Simulation summary

the transition state of the gas-phase protolysis SiBr4 + CH3C(O)OH → SiBr3OC(CH3)(O) + HBr, singlet path by ωB97X-D3(BJ) → Si-Br distance (breaking bond) 2.82 Å, Si-Br Mayer bond order (breaking bond) 0.43, H-O distance (breaking bond) 1.13 Å, H-O Mayer bond order (breaking bond) 0.56, Si-O distance (forming bond) 1.72 Å, Si-O Mayer bond order (forming bond) 0.93
gas-phase formation of PH2SiBr3 and HBr from SiBr4 and PH3 by protonolysis by ωB97X-D3(BJ) → Si-Br distance (reacting bond in the first reactant) 2.18 Å, Si-Br Mayer bond order (reacting bond in the first reactant) 1.26, Hirshfeld charge on the Si in the first reactant 0.25 e, H-P distance (reacting bond in the second reactant) 1.42 Å, H-P Mayer bond order (reacting bond in the second reactant) 0.98
post-reaction complex of the ligand exchange SiBr2(CH3)2 + Al(CH3)3 → SiBr(CH3)3 + Al(CH3)2Br in the gas phase, total electron spin 0 by ωB97X-D3(BJ) → Si-Br distance (bond that the reaction breaks) 4.03 Å, Si-Br Mayer bond order (bond that the reaction breaks) 0.00, Al-C distance (bond that the reaction breaks) 3.98 Å, Al-C Mayer bond order (bond that the reaction breaks) 0.00, Si-C distance (bond that the reaction forms) 1.85 Å, Si-C Mayer bond order (bond that the reaction forms) 1.19
gas-phase formation of SiBr2Cl2 and HBr from SiBr3Cl and HCl by protonolysis by ωB97X-D3(BJ) → Si-Br distance (reacting bond in the first reactant) 2.18 Å, Si-Br Mayer bond order (reacting bond in the first reactant) 1.25, Hirshfeld charge on the Si in the first reactant 0.28 e, H-Cl distance (reacting bond in the second reactant) 1.28 Å, H-Cl Mayer bond order (reacting bond in the second reactant) 0.99